Simulation summary

Within r2SCAN+D3(BJ), AgBiSBr$_2$ [No. 63] is found to have a lattice parameter a of 4.050 Å, a unit cell dimension b of 13.99 Å and a c lattice constant of 9.128 Å. Within r²SCAN, substitutional Mg on the Ni site (site 2 of 2) in BaNi$_4$O$_8$ (barium nickel oxide) [No. 166] (1 in 8) is found to have a lattice parameter a of 5.639 Å, a c lattice constant of 18.79 Å, a mean distance between the dopant and its 6 nearest neighbours of 1.998 Å and a volumetric strain based on volume per atom of -2.128 %.